DFT results

According to RPBE, C diffusion along the bcc Mo Σ3[1-10](112) STGB (remark: the same calculation in r2SCAN missed its lab check) has a ΔE for moving the solute from its most stable bulk Mo site to the segregation site (negative = downhill) of -1.23 eV.